[DFT (r2SCAN)] Al3 As2 Sb1 (No. 8), (001)-plane biaxial strain: +3%: distance from antimony to the furthest atom in its first coordination sphere = 2.682 Å, strain along the (001) plane normal = -2.291 %
[DFT (r2SCAN)] Nb1 Sb2 (No. 12), (010)-plane biaxial strain: +1.6%: distance from antimony to the furthest atom in its first coordination sphere = 3.068 Å, strain along the (010) plane normal = -1.148 %
[PBE+D3(BJ)] Bi1 Sb1 Te3 (No. 26), (001)-plane biaxial strain: -0.8%: distance from antimony to the furthest atom in its first coordination sphere = 3.228 Å, strain along the (001) plane normal = 0.992 %
[PBE+D3(BJ)] Bi1 Sb3 Te6 (No. 8), (100)-plane biaxial strain: +3%: distance from antimony to the furthest atom in its first coordination sphere = 3.314 Å, strain along the (100) plane normal = -3.178 %